Simulation summary

DFT (r2SCAN) gives KVO3 (potassium vanadium trioxide) (Pbcm, #57) an enthalpy of formation of -2.54 eV/atom. In the lab, it shows a formation enthalpy of -1170 kJ/mol (orthorhombic). HSE06+D3 gives Na2PdO2 (Immm) an enthalpy of formation of -1.21 eV/atom.